First-principles data

Tl$_2$Mn$_2$CrS$_6$ (space group C2/m) | r2SCAN | nearest neighbours (Mn–S): 2.40 Å | nearest neighbours (Cr–S): 2.42 Å | nearest neighbours (Tl–S): 3.14 Å
NaCrHfS$_4$ (space group P2/m) | r2SCAN shifted to the HSE06 gap | refractive index at long wavelengths: 2.55 | electronic permittivity: 6.53 | refractive index at 589 nm: 2.91 | birefringence at long wavelengths: 0.391 | birefringence at 589 nm: 0.739 | onset of direct absorption at 1 per μm: 2.28 eV
La2Zn2In (space group Cmmm) | r2SCAN | electrons per atom (filled shells, In 5s): 1.3 | band centre from the Fermi level (filled shells, In 5s): -5.30 eV | electrons per atom (filled shells, In 5p): 2.3 | band centre from the Fermi level (filled shells, In 5p): -1.44 eV
RbFeInCl6 (space group C2) | r2SCAN+U+rVV10 | nearest neighbours (Fe–Cl): 2.47 Å | nearest neighbours (In–Cl): 2.52 Å | nearest neighbours (Rb–Cl): 3.23 Å